DFT results

## (100)-oriented Si substrate (2×1, every dimer atom bonded to one Cl) relative to an amorphous HfO2 substrate (6.7 OH/nm²), initial uptake of MoO2Cl2 after the inhibitor (dimethylamino)trimethylsilane (100 Pa; a full layer wherever it stays), precursor pressure of 10 Pa
transition-state theory on HSE06-D3(BJ)//r2SCAN+rVV10 (no better than guessing on published processes) results
remark: r2SCAN+rVV10 missed its lab check on sticking probabilities; first steps on ideal surfaces, not a film's selectivity; one patch of a glass that a learned potential made; the limits are for a further step that takes 1 s or no time; this approach missed its lab check on selectivity
lower bound of the common logarithm of the Cl-terminated Si to HfO2 uptake-rate ratio at T = 250 °C: -13.6
upper limit of the log10 uptake rate ratio, Cl-terminated Si vs. HfO2, at 250 °C: -7.3